Calculated properties

Compound; Symmetry; Case; Theory; Volume in PBEsol [Å³ per atom]; Formation energy in PBEsol [eV per atom]
half-Heusler PtSbSc; F-43m, No. 216; compare: mixture; GGA-PBEsol; 20.95; -1.190